At the GGA-PBEsol level, KGaSe2 (space group C2/c) (+2.4% biaxial strain in the (001) plane, other dimensions held) shows an energy relative to the unstrained cell of 2.902 meV/atom and a mean in-plane stress, positive in tension of 0.615 GPa.

According to AM05, ordered Mg0.2Cd0.8Te (space group I-4m2) ((001) biaxial strain, ε = -1%) has an energy relative to the unstrained cell of 0.862 meV/atom and a mean in-plane stress, positive in tension of -0.405 GPa.

According to r2SCAN+D3(BJ), CdHg2ZnTeS3 (space group Amm2) (shear strain of +2.25% between the [010] and [001] directions) has an energy relative to the unstrained cell of 1.122 meV/atom and a shear stress of 0.616 GPa.

At the r2SCAN+rVV10 level, β-hafnium molybdate (space group C2/c) ((001) biaxial strain, ε = +1%) shows an energy relative to the unstrained cell of 1.678 meV/atom and a mean in-plane stress, positive in tension of 2.080 GPa.

According to PET-OMat-S (machine-learned potential), GaAl3As2Sb2 (space group P3m1) (shear strain of +3.38% between the [0001] and [11-20] directions) has an energy relative to the unstrained cell of 2.512 meV/atom and a shear stress of 0.887 GPa.

According to r2SCAN+D3(BJ), 2H-tin disulfide (space group P-3m1) (shear strain of +3.6% between the [0001] and [11-20] directions) has an energy relative to the unstrained cell of 0.892 meV/atom and a shear stress of 0.341 GPa.

At the SCAN level, BaCa2P2 (space group P-3m1) (+3% [11-20] uniaxial strain) shows an energy relative to the unstrained cell of 5.181 meV/atom and a uniaxial stress, positive in tension of 1.661 GPa.

At the r2SCAN+rVV10 level, Hg2Zn3S2Te3 (space group R3m) (+1% biaxial strain in the (10-10) plane) shows an energy relative to the unstrained cell of 1.347 meV/atom and a mean in-plane stress, positive in tension of 0.826 GPa.